Crystal; Space group; System; Method; Remark; Voronoi spin population of the atom [electrons]
diamond cubic Si; Fd-3m; interstitial Ru, charge +1, spin 1/2, about D2d symmetry, nucleus: Si with 4 Si at 2.36 Å, 6.11 Å from the atom with the most spin, mean of 8 alike; r²SCAN on HSE06 geometries; -; 0.005
3C-SiC; -; substitutional B on the Si site, 3C polytype, charge 0, spin 1/2, about C3v symmetry, nucleus: Si with 4 C at 1.88 to 1.91 Å, 4.9 Å from the atom with the most spin, mean of 3 alike; DD-PBE0 on HSE06 geometries; -; 0.009
alpha-quartz SiO2; No. 154; complex formed by the F interstitial and the F interstitial, charge -1, spin 1/2, about C1 symmetry, nucleus: Si with 2 F at 1.66 to 1.70 Å and 4 O at 1.68 to 1.85 Å, 1.85 Å from the atom with the most spin; r²SCAN on HSE06 geometries; "this charge is never the stable one; HSE06, which gave the structure, may spread the hole too far"; -0.011
monoclinic HfO2; -; substitutional Mo on the Hf site, charge -1, spin 3/2, about C1 symmetry, nucleus: Hf with 7 O at 2.03 to 2.24 Å, 3.35 Å from the atom with the most spin; PBEsol on HSE06 geometries; -; 0.014